Formula; Space group; Functional; Remark; Heat of formation [eV/atom]
Hf4ZrN5; I4/mmm; MACE-MPA-0 (machine-learned potential); -; -1.80
AlIn3As2Sb2; Fmm2; r2SCAN+D3(BJ); doubtful: it includes the strain energy of another functional's geometry; -0.29
YScNb₂O₈; P2; SevenNet-0+D3(BJ) (machine-learned potential); -; -3.11
Sn2GeSi3N8; Pm; PET-OMAD-S (machine-learned potential); -; -0.50